DFT results

| crystal | space group | functional | result |
|---|---|---|---|
| Ba1 Be1 N3 Pu1 | P21/m, No. 11 | HSE06 | theoretical energy gap 0.88 eV |
| As1 Cs1 Mn1 | P4/nmm, No. 129 | r²SCAN+rVV10 | B/G ratio 1.28; compressional wave velocity 3.13 km s⁻¹; sound velocity vT (shear mode) 1.94 km s⁻¹; mean sound velocity vm 2.14 km s⁻¹; Debye temperature (ΘD) 209 K; amorphous limit of the lattice thermal conductivity 0.42 W m⁻¹ K⁻¹ |
| Ca1 Ge3 S4 | Cmcm, No. 63 | HSE06 | theoretical smallest direct gap 1.08 eV; theoretical electronic band gap Eg with SOC included 1.07 eV |
| Ag3F | Pmm2 | r²SCAN | volume per atom 16.1 Å³/atom |
| O2 Pr2 Se1 | P-3m1, No. 164 | r²SCAN | oxygen electric field gradient (Vzz) -1.53 ×10²¹ V/m²; oxygen electric field gradient (EFG) asymmetry parameter 0.00; O NQCC (absolute value) 0.950 MHz; O NQR frequency ν_NQR (highest line) 0.285 MHz; selenium electric field gradient (Vzz) 4.39 ×10²¹ V/m²; selenium electric field gradient (EFG) asymmetry parameter 0.00 |
| Cr1 Ga2 Sc6 | P-62m, No. 189 | r²SCAN | interband part of Im ε(ω) at a photon energy of 0.5 eV 23; interband part of Im ε(ω) at a photon energy of 0.75 eV 26; interband part of Im ε(ω) at a photon energy of 1 eV 32; interband part of Im ε(ω) at a photon energy of 1.25 eV 28; interband part of Im ε(ω) at a photon energy of 1.5 eV 19; interband part of Im ε(ω) at a photon energy of 2 eV 13 |
| Hf3ZrAl2 | Fmm2 | r²SCAN | interband part of Im ε(ω) at a photon energy of 3 eV 12; interband part of Im ε(ω) at a photon energy of 5 eV 7.7 |
| RbNaTlF3 | P21/m | HSE06 | theoretical smallest direct gap 3.86 eV; theoretical electronic band gap Eg with SOC included 3.69 eV; theoretical direct band gap with SOC 3.71 eV |
| Ca3Rh2As3 | Cmcm | r²SCAN | DOS at the Fermi level 0.47 per eV per atom |
| Al1 Ga6 Y2 | P-3m1, No. 164 | r²SCAN | 3p orbital population per Al atom (occupied states) 2.0; occupied Al 3p band center relative to the Fermi level -4.33 eV |
| TaMo3 | Imma | r²SCAN | rigidity modulus 119 GPa; Young's modulus 310 GPa; Poisson's ratio ν 0.30; mass density 12.1 g cm⁻³; bulk modulus 257 GPa; elastic anisotropy index Aᵁ 0.26 |
| C10H9ClO3 | P-1, No. 2 | r²SCAN+rVV10 | splitting of the top two valence bands 0.00 eV |
| Na2 Np1 O6 Sr2 | C2/m, No. 12 | r²SCAN+U | saturation magnetic polarisation Js 0.062 T |
| Mo2 O8 Zr1 | C2/m, No. 12 | r²SCAN+rVV10 shifted to the HSE06 gap | static index of refraction (electronic only) 2.12; high-frequency relative permittivity 4.51; refractive index n (λ = 589 nm) 2.19; birefringence in the long-wavelength limit 0.098; optical birefringence at 589 nm 0.107; Abbe value 23 |
| Au1 In4 Ir1 Y2 | Amm2, No. 38 | r²SCAN | (ρλ)_max (worst transport axis) 39.8 ×10⁻¹⁶ Ω m² |
| Mg1 Pd1 Sr1 | P-62m, No. 189 | r²SCAN | orbital-resolved DOS at EF for Sr 4d (eV⁻¹ per Sr atom) 0.43; orbital-resolved DOS at EF for Pd 4d (eV⁻¹ per Pd atom) 0.089 |